Compound; Symmetry; System; Method; Remark; Result
monoclinic HfO2; P21/c; As on O's site, threefold O site, charge +1, As relaxed off the site, like an interstitial beside a vacancy, no free-carrier scattering, 1e20 defects/cm³, averaged over directions; r2SCAN + T-matrix and Boltzmann transport; "this method missed its lab check on dopants that give free carriers; the defect's scattering is probably a little low; the host's anharmonic force constants fit less well than usual"; "lattice thermal conductivity suppression (1 − κ_L/κ_L,0) at 300 K 29 %; thermal resistivity increment ΔW (300 K) 31 m K/kW"
SiO₂(101) (α-cristobalite, 4.9 single silanols/nm²); -; loss peak (mostly the O-H stretch of hydrogen-bonded OH bonded to Si) in the infrared difference spectrum (after less before, reacting groups only, field normal to the surface, 20 cm-1 line width) of the step O-Ru(C5H5)* + H2O + H2O → O-Ru(OH)* + CpH + H2O (earlier: RuCp2 binds at O-H and loses Cp as CpH), in-plane cell area of 1.6 nm²; r2SCAN+rVV10; "not checked against measurements; the product may have lower forms"; loss of infrared intensity per cell, expressed as that of a single line of equal height 19 km/mol